Computed values

crystal, symmetry, case, theory, remark, result
monoclinic scandium manganese gallium carbide Sc2Mn2Ga2C, C2/m, -, DFT (LDA), -, density of states N(E) averaged over approximately EF ± 0.2 eV 0.615 states/eV per atom
monoclinic iron nickel silicide Fe5Ni4Si3, C2/m, -, DFT-PBEsol, -, formation energy from the elements -0.36 eV atom⁻¹
orthorhombic As1 Ga5 N2 P2, Imm2, -, WC, -, CBM effective mass 0.08 m_0
BaSrTiRuO6, F-43m, "+4.5% uniaxial strain along [111], other dimensions held", hybrid DFT (HSE06), -, maximum local spin moment 1.491 Bohr magnetons
monoclinic Fe1 I1 O1, P2/c, -, B1WC, -, maximum local spin moment 3.927 Bohr magnetons
rhombohedral tungsten silver selenide W6AgSe8, R-3, -, PET-OMat-S (machine-learned potential), without LO-TO splitting, highest optical phonon frequency at Γ 280 cm-1
Rb2CuAgHfTe4, C222, at 3 GPa, BLYP, -, computed min. direct gap 1.592 eV
In1 Sb1 Sn1 Te4, -, isolated sheet, TASK, -, computed E_gap 0.65 eV